Computed values

DFT-r2SCAN run on CdSn5TeS5 (space group Cm) (remark: doubtful: the cell and its end members may not have kept one structure) finished: mixing enthalpy with respect to C2/m CdSn₅Te₆ and C2/m CdSn₅S₆ = 1.485 meV/atom